Computed values

Calculations on Ca3Cu3AsPSb (space group P-62c, hexagonal) with r2SCAN50 (remark: doubtful: it includes the strain energy of another functional's geometry) yield an E_mix (ref. Ca3Cu3As2Sb and Ca3Cu3P2Sb, both P-62m) of 1.256 meV/atom.